TlRu$_2$(P$_2$O$_7$)$_2$ (space group P-1) by DFT (r2SCAN) → formation energy -1.90 eV per atom
Pd$_8$In$_2$As (space group P4/mmm) by DFT (r2SCAN) (remark: metallic, and in good metals electrons carry most of the heat) → electronic thermal conductivity by Wiedemann Franz at 300 K (PBEsol) 62 W/(m K), bulk over shear modulus 2.95, longitudinal sound speed 4.64 km/s, transverse sound speed 2.24 km/s, mean sound speed 2.52 km/s, Debye temperature 297 K, minimum lattice thermal conductivity 0.80 W/(m K)
Y$_8$CoGa$_2$ (space group C2/m) by DFT (r2SCAN) → calculated band gap 0.00 eV
HfNb$_{11}$ (space group Cmmm) by DFT (r2SCAN) (remark: metallic, and in good metals electrons carry most of the heat) → bulk over shear modulus 6.77, longitudinal sound speed 4.67 km/s, transverse sound speed 1.64 km/s, mean sound speed 1.86 km/s, Debye temperature 210 K, minimum lattice thermal conductivity 0.64 W/(m K)